Calculated properties

Ta2WAu in Cmme by r²SCAN → heat of formation -0.04 eV per atom